DFT results

When the mercury hydride HgH₂ [P4₂/mnm, No. 136] is calculated with PBE (remark: doubtful: it relaxed to a cell whose proportions differ from the given one's by over 8%), the volume is 18.6 Å³ per atom.